Simulation summary

Sr$_{2}$ZnN$_{2}$ (I4/mmm, No. 139) was studied in HSE06 hybrid DFT, where its electronic permittivity equals 5.18, its refractive index equals 2.28, its birefringence equals 0.363, its reflectance below the gap equals 0.152 and its electronic polarisability equals 13.2 Å³ per formula unit.
SrMnF$_{6}$ (R$\bar{3}$, No. 148) was studied in HSE06 hybrid DFT, where its electronic permittivity equals 2.30, its refractive index equals 1.52, its birefringence equals 0.015, its reflectance below the gap equals 0.042 and its electronic polarisability equals 8.36 Å³ per formula unit.
Sr3Fe2TeO9 (P-3m1) was studied in HSE06 hybrid DFT, where its electronic permittivity equals 4.38, its refractive index equals 2.09, its birefringence equals 0.049, its reflectance below the gap equals 0.125 and its electronic polarisability equals 23.5 Å³ per formula unit.
Tl$_{2}$TiGe$_{3}$O$_{9}$ (P6$_{3}$/m, No. 176) was studied in r2SCAN meta-GGA, where its electronic permittivity equals 4.24, its ionic permittivity equals 24.1, its refractive index equals 2.06, its birefringence equals 0.028, its reflectance below the gap equals 0.120 and its electronic polarisability equals 27.2 Å³ per formula unit.
Within r2SCAN meta-GGA, Ba$_{3}$Sn$_{2}$ (P4$_{3}$2$_{1}$2, No. 96) is found to have an electronic permittivity of 18.8, an ionic permittivity of 9.07, a refractive index of 4.34, a birefringence of 0.038, a reflectance below the gap of 0.391 and an electronic polarisability of 41.1 Å³ per formula unit.
Within r²SCAN and r²SCAN+rVV10, indium(II) telluride (P6$_{3}$/mmc, No. 194) is found to have an electronic permittivity of 8.34, an ionic permittivity of 2.07, a refractive index of 2.89, a birefringence of 0.130, a reflectance below the gap of 0.236 and an electronic polarisability of 12.2 Å³ per formula unit.
Ho$_{3}$PON$_{4}$ (I4/mcm, No. 140) was studied in HSE06 hybrid DFT, where its electronic permittivity equals 5.90, its refractive index equals 2.43, its birefringence equals 0.020, its reflectance below the gap equals 0.174 and its electronic polarisability equals 15.5 Å³ per formula unit.
Within HSE06 hybrid DFT, Pd(BF4)F (P4/n) is found to have an electronic permittivity of 2.46, a refractive index of 1.57, a birefringence of 0.269, a reflectance below the gap of 0.049 and an electronic polarisability of 6.85 Å³ per formula unit.
Cu3NbO4 (I-42m) was studied in HSE06 hybrid DFT, where its electronic permittivity equals 5.45, its refractive index equals 2.34, its birefringence equals 0.018, its reflectance below the gap equals 0.160 and its electronic polarisability equals 14.1 Å³ per formula unit.
CsAg$_{3}$Se$_{2}$ (C2/m, No. 12) was studied in r²SCAN and r²SCAN+rVV10, where its electronic permittivity equals 7.36, its refractive index equals 2.71, its birefringence equals 0.325, its reflectance below the gap equals 0.213, its electronic polarisability equals 24.9 Å³ per formula unit and its highest polar longitudinal frequency equals 178 cm-1.
Ruddlesden-Popper SrGd$_{2}$Al$_{2}$O$_{7}$ was studied in HSE06 hybrid DFT, where its electronic permittivity equals 3.82, its refractive index equals 1.95, its birefringence equals 0.005, its reflectance below the gap equals 0.104 and its electronic polarisability equals 15.7 Å³ per formula unit.
Within r2SCAN meta-GGA, RbCu$_{3}$S$_{2}$ (C2/m, No. 12) is found to have an electronic permittivity of 7.05, an ionic permittivity of 5.94, a refractive index of 2.66, a birefringence of 0.555, a reflectance below the gap of 0.205 and an electronic polarisability of 17.8 Å³ per formula unit.
PbFCl-type NdSF was studied in r2SCAN meta-GGA, where its electronic permittivity equals 5.34, its ionic permittivity equals 9.58, its refractive index equals 2.31, its birefringence equals 0.270, its reflectance below the gap equals 0.157 and its electronic polarisability equals 7.62 Å³ per formula unit. As measured, it has a refractive index of 2.04 (tetragonal, PbFCl type, least principal value, immersion).
dysprosium oxide telluride (I4/mmm, No. 139) was studied in r2SCAN meta-GGA, where its electronic permittivity equals 6.35, its ionic permittivity equals 15.8, its refractive index equals 2.52, its birefringence equals 0.301, its reflectance below the gap equals 0.186 and its electronic polarisability equals 14.6 Å³ per formula unit.
Within HSE06 hybrid DFT, MoSeCl$_{3}$ (C2/c, No. 15) is found to have an electronic permittivity of 4.59, a refractive index of 2.14, a birefringence of 0.342, a reflectance below the gap of 0.132 and an electronic polarisability of 16.1 Å³ per formula unit.
Y$_{2}$GeRuO$_{8}$ (C2, No. 5) was studied in HSE06 hybrid DFT, where its electronic permittivity equals 4.80, its refractive index equals 2.19, its birefringence equals 0.153, its reflectance below the gap equals 0.139 and its electronic polarisability equals 18.9 Å³ per formula unit.
La$_{2}$CuRuO$_{6}$ (C2/m, No. 12) was studied in PBEsol+U, where its electronic permittivity equals 7.90, its ionic permittivity equals 15.7, its refractive index equals 2.81, its birefringence equals 0.453, its reflectance below the gap equals 0.226 and its electronic polarisability equals 20.5 Å³ per formula unit.
Pb$_{2}$OF$_{2}$ (P4$_{2}$/nmc, No. 137) was studied in HSE06 hybrid DFT, where its electronic permittivity equals 3.76, its refractive index equals 1.94, its birefringence equals 0.041, its reflectance below the gap equals 0.102 and its electronic polarisability equals 11.0 Å³ per formula unit.
Within HSE06 hybrid DFT, LaCuMnSe3 (P21/m) is found to have an electronic permittivity of 7.83, a refractive index of 2.80, a birefringence of 0.164, a reflectance below the gap of 0.224 and an electronic polarisability of 22.7 Å³ per formula unit.
Within r2SCAN meta-GGA, Bi$_{7}$O$_{5}$F$_{11}$ (C2, No. 5) is found to have an electronic permittivity of 3.95, an ionic permittivity of 28.5, a refractive index of 1.99, a birefringence of 0.143, a reflectance below the gap of 0.109 and an electronic polarisability of 40.5 Å³ per formula unit.
Within HSE06 hybrid DFT, NaBaP (P-62m) is found to have an electronic permittivity of 7.10, a refractive index of 2.66, a birefringence of 0.012, a reflectance below the gap of 0.206 and an electronic polarisability of 13.5 Å³ per formula unit.
GaAlF6 (R-3) was studied in HSE06 hybrid DFT, where its electronic permittivity equals 2.03, its refractive index equals 1.42, its birefringence equals 0.004, its reflectance below the gap equals 0.031 and its electronic polarisability equals 5.41 Å³ per formula unit.
YPSe$_{3}$S (P$\bar{1}$, No. 2) was studied in r²SCAN and r²SCAN+rVV10, where its electronic permittivity equals 5.86, its ionic permittivity equals 2.98, its refractive index equals 2.42, its birefringence equals 0.323, its reflectance below the gap equals 0.173 and its electronic polarisability equals 22.9 Å³ per formula unit.
Within HSE06 hybrid DFT, CsSmO2 (#194) is found to have an electronic permittivity of 3.70, a refractive index of 1.92, a birefringence of 0.061, a reflectance below the gap of 0.100 and an electronic polarisability of 8.83 Å³ per formula unit.